Simulation summary

Compound, Symmetry, Method, N(E) within ~0.2 eV of E_F [states/eV per atom]
Mg2PtSi, P63/mmc, GGA-PBEsol, 0.239